Computed values

We ran r2SCAN+rVV10 on SiMe3(NHSiMe3) adsorbed on fluorinated rutile SnO2(110), with 4.7 terminal F and 4.7 bridging F per nm² (coverage 0.78 per nm², intact) (remark: the gap nearly closes, so it's sensitive to the cell and method) and found that its nonlocal dispersion term of the adsorption energy is -0.51 eV.